Computed values

r2SCAN+U gives O4PtTi (Cmmm) (temperature: 300) a lattice thermal conductivity along c at 300 K by the Boltzmann equation in r2SCAN+U of 49.96 W/(m K).